We ran hybrid DFT (HSE06) on the point defect W_{i} in zinc-blende Si0.5Ge0.5 (space group F-43m) (chemically ordered alloy, total spin moment of 1 μ_B in the +1 charge state and 0 μ_B in the 0 charge state) (remark: such values missed their lab check) and found that its FWHM at 0 K of the luminescence from electron capture by a centre of charge +1 is 0.09 eV and its luminescence band width at 0 K for capture of a hole by the defect with charge 0 is 0.10 eV.